Formula	Symmetry	System	Theory	Remark	Step formation energy per period [meV]	Step formation energy per length [meV/Å]
Ru	P63/mmc	open step along [1-100] on the (0001) surface, unreconstructed, one layer high, from the vicinal (11-28) surface with terraces 5.4 Å wide, mean of two alternating steps	RPBE on rescaled PBEsol geometries	the same calculation in r2SCAN+rVV10 missed its lab check	1031	218.2